Within r2SCAN, monoclinic Pb₂Se₃Sn₄Te₃ in P2/m, #10 (at 4 GPa) is found to have a V/N of 28.6 Å^3/atom. GaAlNAs in P3m1 was studied in LDA, where its V/N equals 16.1 Å^3/atom.